Calculated properties

| Crystal | Symmetry | Theory | Remark | Formation energy from the elements [eV per atom] | expt. |
|---|---|---|---|---|---|
| Mo3WSe5Te3 | #156 | rVV10 | - | -0.4 | - |
| In4Te2SeS | #6 | DFT (LDA) | doubtful: it includes the strain energy of another functional's geometry | -0.4 | - |
| InTlNP | #160 | r2SCAN+SOC | doubtful: it includes the strain energy of another functional's geometry | 0.3 | - |
| Al2YLaO6 | #155 | DFT (LDA) | doubtful: it includes the strain energy of another functional's geometry | -3.6 | - |
| Hg3SeTe2 | #156 | DFT-r2SCAN | - | -0.2 | - |
| SnNb2Sr3O9 | #164 | DFT-PBEsol | - | -2.7 | - |
| rock-salt ScN | Fm-3m | DFT-r2SCAN | - | -2.2 | formation enthalpy -75 kcal/mol (298 K) |
| Ti2Ta2CN3 | #25 | rSCAN | doubtful: it includes the strain energy of another functional's geometry | -1.4 | - |
| Sn5Cd3O8 | #44 | PBE+D3(BJ) | - | -1.1 | - |
| CuSe | #131 | PBE+D4 | - | 0.0 | CuSe (α, P63/mmc): formation enthalpy -39.5 kJ/mol (298.15 K, direct synthesis calorimetry) |
| Ga6Fe6Tb | #71 | DFT-PBE | - | -0.3 | - |
| RuCo3Ge2Si2 | Cm | DFT-PBE | - | -0.2 | - |
| Ga2Co15Tb2C3 | #166 | DFT-PBE | - | -0.1 | - |
| RuHfSr2O6 | #87 | LAK | doubtful: it includes the strain energy of another functional's geometry | -2.9 | - |
| Rh4SbAs | #166 | DFT (LDA) | doubtful: it includes the strain energy of another functional's geometry | -0.3 | - |
| NiPtV2Si4 | #6 | SCAN | doubtful: it includes the strain energy of another functional's geometry | -0.4 | - |